Al6Ca3O13Sr in R3m, no. 160 / DFT (PBE) (remark: doubtful: it includes the strain energy of another functional's geometry) / energy of mixing from Ca4Al6O13 and Sr4Al6O13 in the I-43m structure 3.171 meV/atom